Calculated properties

* zinc oxide, As-for-O substitution, charge +1, spin 1, about C1 symmetry, nucleus: Zn with 3 O at 1.93 to 1.94 Å and 1 As at 2.47 Å, 2.47 Å from the atom with the most spin: hybrid DFT (HSE06) (remark: the isotropic part lacks core polarization) ⁶⁷Zn Fermi contact parameter a -10.3 MHz, axial hyperfine parameter b(⁶⁷Zn) (where A∥ = a + 2b) 4.22 MHz